Simulation summary

r2SCAN run on InZnNiTi(1 1 0) slab in F-43m, cubic, 4.4-Å-thick slab finished: average nearest-neighbor distance = 2.548 Å, separation of the film's two opposite outermost atomic planes = 3.125 Å, shortest nearest-neighbor distance = 2.422 Å
HISS run on PtRhMnMg, (110) surface slab, ≈9 Å thick, Mg → Li substitution at the outermost Mg sites finished: total magnetic moment per atom = 1.39 μB/atom